First-principles data

| crystal | method | remark | dissociation energy at 0 K [eV] |
|---|---|---|---|
| cleavage of the Sb(CF3)Cl–Cl bond in gas-phase Sb(CF3)Cl2 | r2SCAN-D4//ωB97X-D3(BJ) | not checked against measurements | 3.36 |